Simulation summary

At the r2SCAN level, Pb substituting for V in V3Co (Pm-3n) (1 in 24) shows an electronic density of states near the Fermi level (within about 0.4 eV) of 0.940 states/eV per atom. According to PBEsol, PbAu2Y2 (P4_2/mnm, #136) (remark: doubtful) has an electronic density of states near the Fermi level (within about 0.4 eV) of 0.463 states/eV per atom. According to SOGGA11, a neutral Sc vacancy (site 1 of 2) in Sc3Hf2ZrN6 (C2/m) (36-atom cell) has an electronic density of states near the Fermi level (within about 0.4 eV) of 0.200 states/eV per atom. At the PBEsol level, a neutral Al_Zn center in AlZnTi2 (P4/mmm, #123) (calculated in a cell of 32 atoms) shows an electronic density of states near the Fermi level (within about 0.4 eV) of 0.918 states/eV per atom. According to rev-vdW-DF2, a Sn_Sb center in ordered HfSb0.25As0.5P0.25 (P-6m2, #187) (1 out of 4) has an electronic density of states near the Fermi level (within about 0.4 eV) of 0.328 states/eV per atom. According to PBEsol, Zr4C2O (P-1, #2) has an electronic density of states near the Fermi level (within about 0.4 eV) of 0.337 states/eV per atom. At the r2SCAN level, an Ag_Pt center in PdPt6CaSr2B2 (C2/m, #12) (1 out of 18) shows an electronic density of states near the Fermi level (within about 0.4 eV) of 0.241 states/eV per atom. According to r2SCAN, a Co_Cr center in Al8Cr4Yb (I4/mmm, #139) (25% Co-doped) (remark: 4f moments left out) has an electronic density of states near the Fermi level (within about 0.4 eV) of 0.446 states/eV per atom, a spin polarization near the Fermi level of -6.46 %, a net μ_spin per cell of 6.108 Bohr magnetons and a largest local magnetic moment (spin contribution) of 2.926 Bohr magnetons. At the vdW-DF-C09 level, Zr substituting for La in LaRh2Cu4 (I4/mmm) (1 in 4) shows an electronic density of states near the Fermi level (within about 0.4 eV) of 0.774 states/eV per atom. According to HSE06, Al3Co2W3 (P-62m, #189) has an electronic density of states near the Fermi level (within about 0.4 eV) of 0.506 states/eV per atom. According to HSE06, In2Y4O (P2_1/m, #11) has an electronic density of states near the Fermi level (within about 0.4 eV) of 0.372 states/eV per atom. At the PBEsol level, CrB-type strontium monogermanide shows an electronic density of states near the Fermi level (within about 0.4 eV) of 0.417 states/eV per atom. At the HSE06 level, a neutral Al_Y center (12-fold site) in Al9Co2Y3 (C2/m, #12) (calculated in a cell of 28 atoms) shows an electronic density of states near the Fermi level (within about 0.4 eV) of 0.292 states/eV per atom. According to r2SCAN, a neutral Si_Ge center in Ni4Sc3Ge2Si2 (Immm, #71) (calculated in a cell of 33 atoms) has an electronic density of states near the Fermi level (within about 0.4 eV) of 0.480 states/eV per atom. According to PBEsol, a (0 0 1) slab of titanium arsenide (TiAs) (P2_13, #198) (t_film = 7.5 Å) has an electronic density of states near the Fermi level (within about 0.4 eV) of 0.858 states/eV per atom. At the r2SCAN+SOC level, a neutral Ti_W center in MoWTaTi (F-43m, #216) (calculated in a cell of 32 atoms) shows an electronic density of states near the Fermi level (within about 0.4 eV) of 1.163 states/eV per atom. According to SOGGA, Pd substituting for Cu in DyCu4Al8 (C2/m) (1 in 8) has an electronic density of states near the Fermi level (within about 0.4 eV) of 0.579 states/eV per atom, a spin polarization near the Fermi level of -57.50 %, a net μ_spin per cell of 9.149 Bohr magnetons and a largest local magnetic moment (spin contribution) of 4.591 Bohr magnetons. At the r2SCAN level, a Pt_Au center in AuBa2 (I4_1/amd, #141) (1 out of 8) shows an electronic density of states near the Fermi level (within about 0.4 eV) of 0.824 states/eV per atom. At the HSE06 level, SrMg2ScAu4 (R-3m) shows an electronic density of states near the Fermi level (within about 0.4 eV) of 0.432 states/eV per atom. According to GAM, an As_Cu center in cupric oxide (CuO) (P4_2/mmc, #131) (1 out of 16) has an electronic density of states near the Fermi level (within about 0.4 eV) of 0.636 states/eV per atom. According to HISS, a neutral V_Al center in AlCoIrTa (P4mm, #99) (calculated in a cell of 32 atoms) has an electronic density of states near the Fermi level (within about 0.4 eV) of 0.460 states/eV per atom. According to mBEEF, HfSc2Mg (P4/mmm, #123) has an electronic density of states near the Fermi level (within about 0.4 eV) of 0.977 states/eV per atom. According to HSE06, TiTa2Mo5 (I4/mmm) has an electronic density of states near the Fermi level (within about 0.4 eV) of 0.707 states/eV per atom. According to HSE06, NiCoFe6 (P4/mmm, #123) has an electronic density of states near the Fermi level (within about 0.4 eV) of 0.256 states/eV per atom, a spin polarization near the Fermi level of -28.96 % and a largest local magnetic moment (spin contribution) of 3.123 Bohr magnetons.